First-principles data

When Mg<sub>2</sub>Cd<sub>3</sub>Se<sub>3</sub>Te<sub>2</sub>(11-20) in R3m, no. 160 (4.4 Å film) is calculated with TM (remark: doubtful: it includes the strain energy of another functional's geometry), the specific surface energy is 0.33 J m⁻².
When a neutral Se interstitial in Hg2SeTe in R3m (32-atom cell) is calculated with HSE06, the calculated largest E<sub>g</sub> near the Fermi energy is 0.599 eV and the calculated energy of the lowest unoccupied state relative to the highest occupied state is 0.599 eV.
When ScFeSi in I4/mmm, no. 139 is calculated with HISS, the density of states N(E) averaged over approximately E<sub>F</sub> ± 0.2 eV is 0.162 states/eV per atom.
When TaNb<sub>2</sub>VC<sub>2</sub>(11-20) in P3m1, no. 156 (4.6 Å film) is calculated with rev-vdW-DF2 (remark: doubtful: it includes the strain energy of another functional's geometry), the specific surface energy is 3.33 J m⁻².
We ran r2SCAN on a neutral C interstitial in Yb4Bi3 in I-43d (28-atom cell, Yb-rich) (remark: doubtful) and found that its formation enthalpy is 3.01 eV.
We ran HSE12s on a sheet of RhClI2 in C2/m (1 layer) and found that its calculated E<sub>g</sub> (direct) is 2.590 eV.
When ruthenium on the sulfur site in beta-GaS (1 in 16) is calculated with HSE06, the total spin moment m<sub>s</sub> of the cell is 2 μB and the maximum local spin moment is 1.930 μB.
When silicon on the bismuth site in FeBi<sub>2</sub>O<sub>6</sub> in P4<sub>2</sub>/mnm, no. 136 (1 in 8) is calculated with HSE06, the density of states N(E) averaged over approximately E<sub>F</sub> ± 0.4 eV is 0.068 states/eV per atom, the electron spin polarization in an energy window around E<sub>F</sub> is 0.58 %, the total spin moment m<sub>s</sub> of the cell is 16.29 μB and the maximum local spin moment is 4.143 μB.
When tantalum on the vanadium site (site 4 of 4) in HfV<sub>8</sub>Mo<sub>3</sub> in P3m1, no. 156 (1 in 24) is calculated with PBEsol, the substitution energy is 0.60 eV.
We ran HSE06 on a neutral C-on-As antisite in TiNbCAs in P-3m1 (32-atom cell) and found that its density of states N(E) averaged over approximately E<sub>F</sub> ± 0.4 eV is 0.214 states/eV per atom.
We ran PBEsol on a neutral Ag-on-Mg antisite in Ba3MgAg2 in P4/mmm (24-atom cell) and found that its density of states N(E) averaged over approximately E<sub>F</sub> ± 0.4 eV is 0.876 states/eV per atom.
We ran SCAN+rVV10 on a neutral missing tellurium atom (site 3 of 3) in Pb<sub>2</sub>Cd<sub>6</sub>Se<sub>5</sub>Te<sub>3</sub> in P1, no. 1 (32-atom cell, from the pure elements) (remark: doubtful: it includes the strain energy of another functional's geometry) and found that its formation enthalpy is 2.37 eV.